First-principles data

We ran r2SCAN+D3(BJ) on Sc3VO4Br4 in Fmm2 (at 1.5 GPa) and found that its largest spin moment on one atom is 1.634 μB. We ran DFT-PBEsol on Li2TaBiO6 in R3 and found that its mean electron mass is 0.75 m_e. We ran hybrid DFT (HSE06) on HfTiPd in P4/nmm and found that its bulk modulus is 147 GPa. When Pb$_{4}$SSe$_{2}$Te in R3m (+3% biaxial strain in the (11-20) plane, other dimensions held) is calculated with DFT-PBEsol, the theoretical band gap is 0.52 eV. When ZrNb$_{2}$Si$_{6}$ in C222 is calculated with r2SCAN+rVV10, the volume is 15.1 Å³/atom. When Mg$_{2}$HfO$_{4}$ in C2/m is calculated with hybrid DFT (HSE06), the theoretical band gap is 5.55 eV. When Cs$_{2}$GeCl$_{5}$Br in I4mm (-0.8% uniaxial strain along [110]) is calculated with DFT (r2SCAN), the energy relative to the unstrained cell is 0.082 meV/atom and the uniaxial stress, positive in tension is -0.103 GPa. We ran DFT-PBEsol on Al$_{2}$GeSe in I$\bar{4}$2d (+3% biaxial strain in the (001) plane, other dimensions held) and found that its lowest optical phonon at the zone centre (negative if imaginary) is 87.47 cm⁻¹. We ran DFT-PBEsol on PrIrPt in Imma (-1% uniaxial strain along [100]) and found that its theoretical band gap is 0.00 eV. When Co$_{2}$CuAl in Fm$\bar{3}$m is calculated with hybrid DFT (HSE06) (remark: doubtful), the bulk modulus is 117 GPa. We ran hybrid DFT (HSE06) on CoIr$_{3}$Sb$_{4}$Te$_{4}$ in R3 (-2.4% biaxial strain in the (0001) plane) (remark: without LO-TO splitting) and found that its top optical phonon is 264 cm-1. We ran DFT (LDA) on CsRbCdZnF$_{6}$ in F$\bar{4}$3m and found that its mean electron mass is 0.40 m_e. We ran MS-B86bl on Ga$_{4}$NAs$_{2}$P in R3m and found that its volume is 19.6 Å³/atom. We ran DFT (r2SCAN) on Mg$_{3}$Te$_{2}$S in Cc (-1.5% biaxial strain in the (001) plane) and found that its energy relative to the unstrained cell is 3.443 meV/atom and its mean in-plane stress, positive in tension is -1.261 GPa. When Sc3SeS in P2/m is calculated with DFT (r2SCAN), the energy of formation is -1.58 eV/atom. When PdAu in R$\bar{3}$m is calculated with hybrid DFT (HSE06), the density of states within about 0.2 eV of the Fermi level is 0.408 states/eV per atom and the mean Fermi velocity is 7.056 10⁵ m/s. We ran PET-OMAD-S (machine-learned potential) on TaNb$_{2}$B$_{6}$ in R$\bar{3}$m and found that its volume is 9.1 Å³/atom. When LaAgPt$_{2}$Al$_{2}$ in Cccm is calculated with r2SCAN-L, the volume is 19.0 Å³/atom. When K$_{2}$BeO$_{2}$ in I4/mmm is calculated with PBE0, the theoretical band gap is 4.95 eV. When CaGd$_{2}$InS in P4/mmm is calculated with DFT (r2SCAN) (remark: not the ground state), the energy of formation is -1.01 eV/atom. When In$_{3}$Al$_{2}$P$_{3}$As$_{2}$ in Imm2 (+1% biaxial strain in the (001) plane) is calculated with TASK, the theoretical band gap is 1.84 eV. When GeSi$_{2}$C$_{2}$Sn in P3m1 is calculated with DFT-PBEsol, the volume is 15.4 Å³/atom. We ran PET-OMAD-S (machine-learned potential) on Ta$_{2}$NbN$_{3}$ in Cm (remark: without LO-TO splitting) and found that its top optical phonon is 562 cm-1. We ran DFT (r2SCAN) on Ba$_{4}$N$_{2}$HCl in R$\bar{3}$m and found that its density is 4.921 g/cm³, its mean distance to the nearest neighbour is 2.874 Å, its lattice constant a is 4.057 Å, its lattice constant c is 43.59 Å and its mean distance from the Ba site to its first shell of neighbours is 2.862 Å. We ran PET-OMat-S (machine-learned potential) on Ta$_{7}$Mo in Cmmm and found that its shear modulus (Hill average) is 39.67 GPa, its Young's modulus (Hill average) is 111.3 GPa, its Poisson's ratio (Hill average) is 0.403, its longitudinal speed of sound in a polycrystal is 3.927 km/s, its transverse speed of sound in a polycrystal is 1.585 km/s and its elastic Debye temperature is 204.2 K. We ran DFT-PBEsol on La3CoSn in Pm-3m and found that its volume is 28.3 Å³/atom. We ran DFT (r2SCAN) on CaSiPAs in I212121 and found that its volume is 22.9 Å³/atom. We ran PBE0 on FeAsTe in P2$_{1}$/c and found that its theoretical smallest direct gap is 2.454 eV. We ran DFT (r2SCAN) on Rb$_{4}$Br$_{2}$IClF$_{4}$ in Amm2 and found that its static permittivity is 7.6. We ran r2SCAN+rVV10 on ZrNiSi$_{2}$ in Pmma (on the lattice of ZrTiSi2) and found that its density of states within about 0.4 eV of the Fermi level is 0.388 states/eV per atom. When TaCo$_{2}$Ni in P4/mmm is calculated with r2SCAN-L, the energy of formation is -0.25 eV/atom. We ran DFT (r2SCAN) on Ca$_{4}$TeO$_{3}$ in Pm$\bar{3}$m (remark: doubtful: the cell and its end members may not have kept one structure) and found that its energy of mixing from CaO and CaTe in the Fm-3m structure is 722.0 meV/atom.